Simulation summary

1. SrCaSiO4 (P21/m), neutral missing Si atom, 28 atoms per supercell, pure elements as reference: HSE (remark: doubtful: it includes the strain energy of another functional's geometry) E_f 11.77 eV
2. Y2PtAg (P4/mmm), neutral Ag-on-Pt antisite defect, 32 atoms per supercell, pure elements as reference: PET-OMat-S (machine-learned potential) E_f 1.72 eV
3. Sn3PtS4Se4 (P3m1), neutral Pt vacancy, 48-atom cell, from the pure elements: HSE (remark: doubtful: it includes the strain energy of another functional's geometry) E_f 6.06 eV
4. ordered InSe0.75S0.25 (Imm2), neutral S-on-Se antisite defect (site 1 of 3), 32 atoms per supercell, pure elements as reference: optB88-vdW (remark: doubtful: it includes the strain energy of another functional's geometry) E_f -0.38 eV
5. GaAl5P3As3 (Pm), neutral missing Al atom (site 2 of 5), 24 atoms per supercell, pure elements as reference: HSE (remark: doubtful: it includes the strain energy of another functional's geometry) E_f 4.89 eV
6. TiAuAl2 (P4/mmm), neutral Ti vacancy, 32-atom cell, from the pure elements: HSE (remark: doubtful: it includes the strain energy of another functional's geometry) E_f 1.96 eV
7. Hf3S2Se3Te (Cm), neutral Te-on-S antisite defect (site 2 of 2), 27 atoms per supercell, pure elements as reference: N12 (remark: doubtful: it includes the strain energy of another functional's geometry) E_f 1.07 eV
8. In5Ga3Se4S4 (P1), neutral S-on-Se antisite (site 3 of 4), 32-atom cell, from the pure elements: rVV10 E_f -0.35 eV
9. Mo4P3As5 (Cm), neutral P-on-Mo antisite (next to 5 As and 3 P), 36-atom cell, from the pure elements: GGA-PBEsol E_f 2.93 eV
10. Rh3CoAl4 (P4/mmm), neutral Rh-on-Al antisite defect (8-fold site), 32 atoms per supercell, pure elements as reference: r²SCAN E_f 3.27 eV
11. LaZr2NbO8 (C2), neutral missing O atom (3-fold site), 24 atoms per supercell, pure elements as reference: r²SCAN E_f 5.66 eV
12. ZrTiMoIr (F-43m), neutral interstitial H atom, 32 atoms per supercell, pure elements as reference: r²SCAN E_f -0.12 eV
13. Ga6N4PAs (P3m1), neutral missing Ga atom (site 1 of 6), 36 atoms per supercell, pure elements as reference: r²SCAN E_f 4.89 eV
14. Zr2Cu2GeSiAs2 (P-4m2), neutral Zr vacancy, 32-atom cell, from the pure elements: r²SCAN E_f 4.28 eV
15. BaPdCuSb2 (P4/nmm), neutral Cu-on-Sb antisite defect (5-fold site), 30 atoms per supercell, pure elements as reference: r2SCAN+SOC (remark: doubtful: it includes the strain energy of another functional's geometry) E_f 2.38 eV
16. ordered Hf0.5Zr0.5Ta2 (F-43m), neutral missing Ta atom, 24 atoms per supercell, pure elements as reference: r²SCAN E_f 1.32 eV
17. BaIn4Ga3 (P4/mmm), neutral missing Ga atom (8-fold site), 32 atoms per supercell, pure elements as reference: r²SCAN E_f 0.13 eV
18. SrLaAsS (R3m), neutral S self-interstitial, 28 atoms per supercell, pure elements as reference: r²SCAN E_f 0.52 eV
19. Sr2WAgO6 (C2/m), neutral missing O atom (next to 1 W), 30 atoms per supercell, pure elements as reference: HSE (remark: doubtful: it includes the strain energy of another functional's geometry) E_f -0.11 eV
20. Ni6In2BiSb (P-6m2), neutral missing In atom, 30 atoms per supercell, pure elements as reference: LDA (remark: doubtful: it includes the strain energy of another functional's geometry) E_f 3.17 eV
21. ordered Hg0.25Zn0.75Te (Pm), neutral missing Te atom (site 4 of 4), 32 atoms per supercell, pure elements as reference: r²SCAN E_f 1.63 eV
22. Mg9InSn2 (P4/mmm), neutral H interstitial, 24-atom cell, from the pure elements: optB86b-vdW (remark: doubtful: it includes the strain energy of another functional's geometry) E_f 0.09 eV
23. Hf2CoCu3Al2 (P3m1), neutral Cu vacancy (next to 3 Al, 1 Co, 3 Cu and 4 Hf), 32-atom cell, from the pure elements: GGA-PBEsol E_f 1.49 eV
24. ScCo4Zn (F-43m), neutral Co-on-Sc antisite defect, 24 atoms per supercell, pure elements as reference: GGA-PBEsol E_f 2.60 eV
25. HgC4N2H4Br2 (C2/m), neutral missing H atom, 26 atoms per supercell, pure elements as reference: r2SCAN+D4 (remark: doubtful: it includes the strain energy of another functional's geometry) E_f 2.54 eV
26. MgInBi (F-43m), neutral In self-interstitial, 24 atoms per supercell, pure elements as reference: PET-OMAD-S (machine-learned potential) E_f 0.36 eV
27. ordered LaTe0.75S0.25 (R-3m), neutral missing Te atom (site 2 of 2), 32 atoms per supercell, pure elements as reference: GGA-PBEsol E_f 3.89 eV
28. AgSn2Sb3 (Cc), neutral Ag-on-Sn antisite defect (site 2 of 2), 36 atoms per supercell, pure elements as reference: MACE-MPA-0 (machine-learned potential) E_f 0.30 eV
29. Al2O3 (P63/mmc), neutral missing Al atom (5-fold site), aluminum-rich, 40 atoms/cell: HSE (remark: doubtful: it includes the strain energy of another functional's geometry) E_f 13.37 eV
30. Sc3Ru2Ir (P4/mmm), neutral missing Ru atom, 24 atoms per supercell, pure elements as reference: r²SCAN (remark: doubtful) E_f 1.00 eV
31. Mg2Zn2STe3 (Pm), neutral missing Te atom (site 2 of 3), 32 atoms per supercell, pure elements as reference: LDA (remark: doubtful: it includes the strain energy of another functional's geometry) E_f 3.24 eV
32. Sr2AlBiO6 (P21/c), neutral Bi vacancy, 40-atom cell, from the pure elements: r2SCAN+D3(BJ)-ATM (remark: doubtful: it includes the strain energy of another functional's geometry) E_f 9.33 eV